Calculations on Sn2Sb2Te3Se2 in Cm with BEEF-vdW (remark: doubtful: the cell and its end members may not have kept one structure) yield a Sn2Sb2Se5–Sn2Sb2Te5 mixing energy (Cm endmembers as reference) of 18.43 meV per atom. With LAK, we obtain for Sn2Sb2Te4Se in Cm (remark: doubtful: it includes the strain energy of another functional's geometry) a Sn2Sb2Se5–Sn2Sb2Te5 mixing energy (Cm endmembers as reference) of 16.89 meV per atom. With HSE06 hybrid DFT, we obtain for Sn2Sb2Te2Se3 in Cm (remark: doubtful: the cell and its end members may not have kept one structure) a Sn2Sb2Se5–Sn2Sb2Te5 mixing energy (Cm endmembers as reference) of 25.32 meV per atom.